DFT results

Compound; Case; Functional; Remark; Result
amorphous In-Ga-Zn-O (In:Ga:Zn = 4:1:1); "O atom (bonded to 2 In, 1 Ga and 1 Zn; 3.15 Å from the defect) at an O vacancy (charge +2; the missing O was bonded to 2 In and 2 Zn; nearest metals In at 2.0 Å, Zn at 2.4 Å, In at 2.7 Å, Zn at 2.8 Å and In at 3.4 Å)"; r2SCAN; "such values missed their lab check; a learned potential made the glass; includes a lasting rearrangement of the glass"; "nuclear quadrupole coupling constant C_Q of ¹⁷O -1.10 MHz; EFG asymmetry parameter η 0.84"
amorphous InGaZnO4; "O atom (bonded to 2 In and 1 Ga; 3.59 Å from the defect) at interstitial H (charge -1; as a hydroxyl; nearest metals Zn at 2.3 Å, Zn at 2.5 Å, Ga at 2.6 Å, Zn at 2.6 Å and Ga at 2.7 Å)"; HSE06 on r2SCAN geometries; "such values missed their lab check; a learned potential made the glass; metals trap two of the electrons, and in HSE06 such forms are almost never as stable as charge +1"; nuclear quadrupole coupling constant C_Q of ¹⁷O 5.37 MHz
amorphous In2O3; "O atom (bonded to 4 In; 3.62 Å from the defect) at interstitial H (charge -1; as a hydroxyl; nearest metals In at 2.7 Å, In at 2.9 Å, In at 2.9 Å, In at 3.0 Å and In at 3.2 Å)"; r2SCAN; "such values missed their lab check; a learned potential made the glass; the structure isn't a minimum in HSE06; it may ionize in a larger cell; metals trap two of the electrons, and in HSE06 such forms are almost never as stable as charge +1; includes a lasting rearrangement of the glass"; "nuclear quadrupole coupling constant C_Q of ¹⁷O 2.02 MHz; EFG asymmetry parameter η 0.46"
amorphous In-Ga-Zn oxide (In:Ga:Zn = 1:3:6); "O atom (bonded to 2 Ga and 1 Zn; 3.50 Å from the defect) at interstitial H (charge +1; as a hydroxyl; nearest metals Zn at 2.5 Å, Zn at 2.5 Å, In at 2.7 Å, Ga at 2.9 Å and Zn at 3.0 Å)"; HSE06 on r2SCAN geometries; "such values missed their lab check; a learned potential made the glass; the structure isn't a minimum in HSE06"; nuclear quadrupole coupling constant C_Q of ¹⁷O 5.72 MHz
amorphous In-Ga-Zn-O (In:Ga:Zn = 3:1:1); "O atom (bonded to 2 In and 1 Zn; 3.91 Å from the defect) at an O vacancy holding one H (charge +1; as H on metal; the missing O was bonded to 1 In and 3 Zn; nearest metals Zn at 2.0 Å, Zn at 2.1 Å, Zn at 2.4 Å, In at 2.5 Å and In at 3.0 Å)"; HSE06 on r2SCAN geometries; "such values missed their lab check; a learned potential made the glass"; nuclear quadrupole coupling constant C_Q of ¹⁷O 5.12 MHz
amorphous In-Ga-Zn-O (In:Ga:Zn = 5:1:3); "O atom (bonded to 3 In and 1 Zn; 2.99 Å from the defect) at interstitial H (charge +1; as a hydroxyl; nearest metals Zn at 2.3 Å, Zn at 2.6 Å, In at 2.6 Å, In at 2.6 Å and Ga at 2.8 Å)"; r2SCAN; "such values missed their lab check; a learned potential made the glass; the sign means little, as η is near 1"; "nuclear quadrupole coupling constant C_Q of ¹⁷O 1.69 MHz; EFG asymmetry parameter η 0.95"
Ga2O3 in the amorphous phase; "O atom (bonded to 3 Ga; 3.91 Å from the defect) at an O vacancy holding one H (charge +1; as H on metal; the missing O was bonded to 4 Ga; nearest metals Ga at 1.8 Å, Ga at 2.1 Å, Ga at 2.2 Å, Ga at 2.3 Å and Ga at 3.4 Å)"; LAK on r2SCAN geometries; "such values missed their lab check; a learned potential made the glass"; nuclear quadrupole coupling constant C_Q of ¹⁷O 5.58 MHz
amorphous In-Zn oxide (In:Zn = 2:1); "O atom (bonded to 2 In and 2 Zn; 3.39 Å from the defect) at an O vacancy (charge 0; the missing O was bonded to 3 In; nearest metals In at 1.4 Å, In at 2.1 Å, In at 2.4 Å, In at 3.3 Å and In at 3.3 Å)"; r2SCAN; "such values missed their lab check; a learned potential made the glass"; "nuclear quadrupole coupling constant C_Q of ¹⁷O 2.56 MHz; EFG asymmetry parameter η 0.69"
amorphous ternary oxide containing indium and gallium in a mole ratio of 1 to 5; "O atom (bonded to 3 Ga; 3.83 Å from the defect) at an O vacancy (charge +2; the missing O was bonded to 3 Ga; nearest metals Ga at 2.0 Å, Ga at 2.2 Å, Ga at 2.3 Å, Ga at 3.2 Å and Ga at 3.9 Å)"; HSE06 on r2SCAN geometries; "such values missed their lab check; a learned potential made the glass"; nuclear quadrupole coupling constant C_Q of ¹⁷O 5.34 MHz
amorphous In-Ga-Zn-O (In:Ga:Zn = 5:1:6); "O atom (bonded to 1 In and 3 Zn; 2.75 Å from the defect) at interstitial H (charge -1; as H on metal; nearest metals Zn at 1.7 Å, Zn at 1.8 Å, In at 2.6 Å, In at 2.9 Å and Ga at 3.0 Å)"; r2SCAN; "such values missed their lab check; a learned potential made the glass; usually not the lowest form at this charge; the sign means little, as η is near 1"; "nuclear quadrupole coupling constant C_Q of ¹⁷O -2.59 MHz; EFG asymmetry parameter η 0.94"
amorphous In-Ga-Zn-O (In:Ga:Zn = 2:1:2); "O atom (bonded to 1 In and 3 Zn; 2.99 Å from the defect) at an O vacancy (charge +2; the missing O was bonded to 1 Ga and 3 Zn; nearest metals Ga at 2.1 Å, Zn at 2.2 Å, Zn at 2.3 Å, Zn at 2.7 Å and Zn at 3.2 Å)"; LAK on r2SCAN geometries; "such values missed their lab check; a learned potential made the glass; includes a lasting rearrangement of the glass"; nuclear quadrupole coupling constant C_Q of ¹⁷O -1.06 MHz
amorphous ternary oxide containing indium and zinc in a mole ratio of 1 to 1; "O atom (bonded to 2 In and 2 Zn; 3.32 Å from the defect) at interstitial H (charge -1; as a hydroxyl; nearest metals Zn at 2.4 Å, Zn at 2.4 Å, Zn at 2.5 Å, In at 2.7 Å and In at 3.0 Å)"; r2SCAN; "such values missed their lab check; a learned potential made the glass; it may ionize in a larger cell; metals trap two of the electrons, and in HSE06 such forms are almost never as stable as charge +1"; "nuclear quadrupole coupling constant C_Q of ¹⁷O 3.13 MHz; EFG asymmetry parameter η 0.54"
amorphous In-Ga-Zn-O (In:Ga:Zn = 2:1:1); O atom (bonded to 1 In, 1 Ga and 1 Zn at 1.82 to 2.04 Å), undefected host, quenched structure no. 7; HSE06 on r2SCAN geometries; "such values missed their lab check; a learned potential made the glass"; nuclear quadrupole coupling constant C_Q of ¹⁷O 4.89 MHz
amorphous ternary oxide containing indium and gallium in a mole ratio of 1 to 1; "O atom (bonded to 1 In and 2 Ga; 2.55 Å from the defect) at an O vacancy holding one H (charge -1; as H on metal; the missing O was bonded to 3 In and 1 Ga; nearest metals Ga at 1.7 Å, In at 1.8 Å, In at 2.5 Å, Ga at 3.6 Å and Ga at 3.7 Å)"; LAK on r2SCAN geometries; "such values missed their lab check; a learned potential made the glass; metals trap two of the electrons, and in HSE06 such forms are almost never as stable as charge +1"; nuclear quadrupole coupling constant C_Q of ¹⁷O 4.26 MHz
amorphous In-Ga-Zn-O (In:Ga:Zn = 4:2:3); "O atom (bonded to 2 In and 1 Ga; 3.73 Å from the defect) at an O vacancy holding one H (charge -1; as H on metal; the missing O was bonded to 3 In; nearest metals In at 1.4 Å, In at 2.1 Å, In at 2.3 Å, Zn at 2.9 Å and Zn at 3.3 Å)"; HSE06 on r2SCAN geometries; "such values missed their lab check; a learned potential made the glass; it may ionize in a larger cell; metals trap two of the electrons, and in HSE06 such forms are almost never as stable as charge +1"; nuclear quadrupole coupling constant C_Q of ¹⁷O 5.15 MHz
amorphous In-Ga-Zn-O (In:Ga:Zn = 1:3:2); "O atom (bonded to 1 In and 3 Zn; 3.01 Å from the defect) at an O vacancy holding two H (charge 0; as two H on metals; the missing O was bonded to 2 In, 1 Ga and 1 Zn; nearest metals In at 1.6 Å, Ga at 1.8 Å, Zn at 2.7 Å, In at 3.3 Å and Ga at 3.8 Å)"; r2SCAN; "such values missed their lab check; a learned potential made the glass; the structure isn't a minimum in HSE06; includes a lasting rearrangement of the glass"; "nuclear quadrupole coupling constant C_Q of ¹⁷O -3.24 MHz; EFG asymmetry parameter η 0.20"
amorphous In-Ga-Zn-O (In:Ga:Zn = 3:1:2); "O atom (bonded to 2 In and 1 Ga; to 2 In, 1 Ga and 1 Zn without the defect; 2.55 Å from the defect) at an O vacancy (charge +2; the missing O was bonded to 2 In, 1 Ga and 1 Zn; nearest metals In at 2.1 Å, In at 2.3 Å, Ga at 2.4 Å, Zn at 2.9 Å and Ga at 3.3 Å)"; LAK on r2SCAN geometries; "such values missed their lab check; a learned potential made the glass; includes a lasting rearrangement of the glass"; nuclear quadrupole coupling constant C_Q of ¹⁷O -2.84 MHz
amorphous ternary oxide containing indium and gallium in a mole ratio of 3 to 1; "O atom (bonded to 2 In and 1 Ga; 2.96 Å from the defect) at interstitial H (charge -1; as a hydroxyl; nearest metals In at 2.6 Å, Ga at 2.6 Å, In at 2.8 Å, In at 2.8 Å and In at 3.1 Å)"; LAK on r2SCAN geometries; "such values missed their lab check; a learned potential made the glass; it may ionize in a larger cell; metals trap two of the electrons, and in HSE06 such forms are almost never as stable as charge +1; includes a lasting rearrangement of the glass; the sign means little, as η is near 1"; nuclear quadrupole coupling constant C_Q of ¹⁷O -3.53 MHz
amorphous ternary oxide containing gallium and zinc in a mole ratio of 1 to 1; "O atom (bonded to 2 Ga and 1 Zn; 2.88 Å from the defect) at an O vacancy holding one H (charge -1; as H on metal; the missing O was bonded to 2 Ga and 2 Zn; nearest metals Ga at 1.5 Å, Ga at 1.6 Å, Zn at 1.9 Å, Zn at 2.4 Å and Zn at 2.9 Å)"; LAK on r2SCAN geometries; "such values missed their lab check; a learned potential made the glass; metals trap two of the electrons, and in HSE06 such forms are almost never as stable as charge +1"; nuclear quadrupole coupling constant C_Q of ¹⁷O 5.25 MHz
amorphous ternary oxide containing indium and gallium in a mole ratio of 1 to 2; "O atom (bonded to 3 Ga; 3.92 Å from the defect) at interstitial H (charge +1; as a hydroxyl; nearest metals Ga at 2.4 Å, Ga at 2.5 Å, In at 2.6 Å, In at 2.9 Å and In at 3.1 Å)"; LAK on r2SCAN geometries; "such values missed their lab check; a learned potential made the glass"; nuclear quadrupole coupling constant C_Q of ¹⁷O 4.17 MHz
amorphous In-Ga-Zn-O (In:Ga:Zn = 2:2:1); "O atom (bonded to 3 In and 1 Ga; 3.91 Å from the defect) at interstitial H (charge +1; as a hydroxyl; nearest metals In at 2.6 Å, In at 2.8 Å, In at 2.9 Å, In at 3.0 Å and Ga at 3.1 Å)"; r2SCAN; "such values missed their lab check; a learned potential made the glass"; "nuclear quadrupole coupling constant C_Q of ¹⁷O -1.85 MHz; EFG asymmetry parameter η 0.55"
amorphous Ga-Zn oxide (Ga:Zn = 1:5); O atom (bonded to 1 Ga and 2 Zn at 1.85 to 1.93 Å), defect-free, quenched sample 2; LAK on r2SCAN geometries; "such values missed their lab check; a learned potential made the glass"; nuclear quadrupole coupling constant C_Q of ¹⁷O 3.32 MHz
amorphous In-Ga-Zn-O (In:Ga:Zn = 3:2:1); "O atom (bonded to 3 In; 3.24 Å from the defect) at interstitial H (charge -1; as H on metal; nearest metals In at 1.7 Å, Zn at 2.8 Å, In at 3.1 Å, Ga at 3.2 Å and Ga at 3.2 Å)"; LAK on r2SCAN geometries; "such values missed their lab check; a learned potential made the glass; usually not the lowest form at this charge"; nuclear quadrupole coupling constant C_Q of ¹⁷O 4.49 MHz
amorphous ternary oxide containing gallium and zinc in a mole ratio of 2 to 1; "O atom (of a hydroxyl; neighbours Ga at 1.95 Å (which has 5 O), Zn at 2.10 Å (4 O), Zn at 2.10 Å (5 O); H at 1.000 Å; 1.0 Å from the defect) at interstitial H (charge +1; as a hydroxyl; nearest metals Ga at 2.4 Å, Zn at 2.5 Å, Zn at 2.5 Å, Ga at 2.7 Å and Ga at 2.8 Å)"; LAK on r2SCAN geometries; "such values missed their lab check; a learned potential made the glass"; "nuclear quadrupole coupling constant C_Q of ¹⁷O -4.52 MHz; EFG asymmetry parameter η 0.61"